First-principles data

Si_3≡Si• with added CH3 near the interface of HfO2 on Si(001) (0.6 Å beneath the top (001) surface of Si in contact with HfO2, interface 1) was studied in HSE06 hybrid DFT (remark: one site in one model; a nearby site is lower; a lower state of another sort isn't counted; the site was built around H, so may be tight; a lower structure may be missing; its depth differs with its charge; not checked against measurements), where its binding energy (positive if bound) relative to a free CH3 radical (Fermi level at the VBM of Si) equals 1.98 eV.